DFT results

We ran r²SCAN on TiNbH6 in Pm-3 and found that its atomic volume is 6.0 Å³ per atom.

When Zn5(ClO4)(NO3)9 in P1 is calculated with r2SCAN+rVV10, the D_calc is 2.90 g cm⁻³, the decomposition energy (negative if stable) is 49 meV/atom and the cohesive energy of the solid is 3.64 eV/atom.

When Rb2LiLuSb2 in Ibam is calculated with r²SCAN, the formation energy per atom is -0.86 eV/atom.

When RbTlBr2 in R-3m is calculated with r2SCAN+rVV10, the atomic volume is 38.0 Å³ per atom.

When CoPtO3 in R-3 is calculated with r2SCAN+U, the magnetization M is 0.00 μB per atom.

When AgInSnS4 in Imma is calculated with HSE, the calculated electronic band gap is 1.49 eV.

We ran r2SCAN+rVV10 on D03 Cu3Sb and found that its D_calc is 8.96 g cm⁻³, its decomposition energy (negative if stable) is 203 meV/atom, its cohesive energy of the solid is 3.58 eV/atom and its total density of states (TDOS) at EF is 0.26 per eV per atom.

When Na2OsC2 in P-3m1 is calculated with GGA-PBE, the maximum local magnetic moment is 0.53 Bohr magnetons, the saturation magnetization is 0.00 T, the absolute value of the spin polarization at EF is 0.0 % and the E(lowest non-FM order) − E(FM) is -8 meV per magnetic atom.

We ran r2SCAN+U fit to orders, Monte Carlo on Fe2O3 in P42/m (transition: Néel) and found that its antiferromagnetic ordering temperature T_N by total-energy mapping is 579 K. Experimentally, Fe2O3 (hematite (α), R-3c) has a Néel temperature of 690 °C (approximate).

When BaNiC2 in P4/mmm is calculated with r²SCAN, the bulk elastic modulus is 64 GPa.

When Rb2NiVCl6 in Fm-3m is calculated with r2SCAN+rVV10, the magnetization M is 0.50 μB per atom.

We ran r²SCAN on Ba2NbSbO6 in R3 and found that its calculated electronic band gap is 2.54 eV.